Calculations on the Y-Sc-Al compound YScAl$_{4}$ (space group F$\bar{4}$3m) with DFT (r2SCAN) yield a real dielectric function ε$_{1}$(633 nm) of 1.8 and an ε$_{2}$ at 633 nm of 39.

With DFT (r2SCAN), we obtain for the Hf-Mn-Ir compound Hf$_{6}$MnIr$_{5}$ (space group Immm) a real dielectric function ε$_{1}$(633 nm) of -0.52 and an ε$_{2}$ at 633 nm of 16.

Calculations on Mn$_{3}$Ti$_{3}$Ge$_{2}$Si (space group P$\bar{6}$2m) with DFT (r2SCAN) yield a real dielectric function ε$_{1}$(633 nm) of -0.01 and an ε$_{2}$ at 633 nm of 24.

With DFT (r2SCAN), we obtain for the Hf-Cu compound Hf$_{3}$Cu (space group Pm$\bar{3}$n) a real dielectric function ε$_{1}$(633 nm) of -9.7 and an ε$_{2}$ at 633 nm of 29.

With DFT (r2SCAN), we obtain for the Hf-Nb-Pt compound Hf$_{2}$NbPt (space group P4/mmm) a real dielectric function ε$_{1}$(633 nm) of -7.2 and an ε$_{2}$ at 633 nm of 22.

Calculations on the Ca-Cu-Al compound Ca$_{2}$CuAl (space group Amm2) with DFT (r2SCAN) yield a real dielectric function ε$_{1}$(633 nm) of -7.9 and an ε$_{2}$ at 633 nm of 8.3.

With DFT (r2SCAN), we obtain for the Tb-Ga compound TbGa$_{3}$ (space group P6$_{3}$/mmc) a real dielectric function ε$_{1}$(633 nm) of -2.4 and an ε$_{2}$ at 633 nm of 40.

With DFT (r2SCAN), we obtain for Rh$_{2}$CuSi (rhodium copper silicide) (space group P4/mmm) a real dielectric function ε$_{1}$(633 nm) of 0.26 and an ε$_{2}$ at 633 nm of 19.

With DFT (r2SCAN), we obtain for the Pd-Zn compound Pd$_{3}$Zn$_{2}$ (space group P4/mmm) a real dielectric function ε$_{1}$(633 nm) of -8.0 and an ε$_{2}$ at 633 nm of 14.

With DFT (r2SCAN), we obtain for Y$_{2}$PtSi$_{3}$ (yttrium platinum silicide) (space group P6/mmm) a real dielectric function ε$_{1}$(633 nm) of 10 and an ε$_{2}$ at 633 nm of 24.

Calculations on the La-Pt-In compound LaPtIn$_{2}$ (space group Cmcm) with DFT (r2SCAN) yield a real dielectric function ε$_{1}$(633 nm) of 1.8 and an ε$_{2}$ at 633 nm of 24.

Calculations on Pd2CuIn (space group P4/mmm) with DFT (r2SCAN) yield a real dielectric function ε$_{1}$(633 nm) of -7.7 and an ε$_{2}$ at 633 nm of 16.